r²SCAN predicts that Lu₂Au₂In (P4/mbm) (remark: not checked against measurements; the lattice has imaginary phonons at 295 K in one or more functionals) has a Fermi surface area summed over both spins of 19.4 Å⁻², a mean Fermi velocity of 6.24 ×10⁵ m/s and a density of states at the Fermi level of 0.503 states/(eV atom).